GGA-PBE predicts that NaK2Cl3 (space group P-3m1) (biaxial ε∥ = +0.75%, (0001) plane) has a strain energy of -0.053 meV per atom and an average in-plane stress (tensile positive) of 0.210 GPa.

r2SCAN meta-GGA gives Ca4CSeI2 (space group C2/m) a reciprocal of the direction-averaged inverse hole effective mass of 2.067 m_e.

HSE06@PBE gives Sn2S3Se (space group P3m1) a theoretical lowest direct band-gap energy E_dir of 1.648 eV.

GGA-PBE predicts that ScBN2 (space group P3m1) has an average volume per atom of 10.3 Å3/atom.